Simulation summary

We ran PBEsol on Ti2TaPb [P4/mmm] and found that its density of electronic states g(E) within roughly 0.2 eV on either side of the Fermi level is 0.699 states/eV per atom, its average Fermi velocity is 3.575 10⁵ m/s, its G<sub>H</sub> is 62.55 GPa, its E<sub>Hill</sub> is 161.8 GPa, its elastic stiffness constant C<sub>11</sub> is 194.8 GPa and its elastic stiffness constant C<sub>12</sub> is 120.0 GPa. We ran PET-MAD-S 1.6 (machine-learned potential) on orthorhombic Al<sub>6</sub>AsP<sub>5</sub> [C222, no. 21] (uniaxially strained by +2.4% along [010]) and found that its average lattice thermal conductivity at 300 K is 49.85 W m-1 K-1 and its mean κ<sub>lat</sub> of the monoisotopic crystal at T = 300 K is 49.85 W m-1 K-1.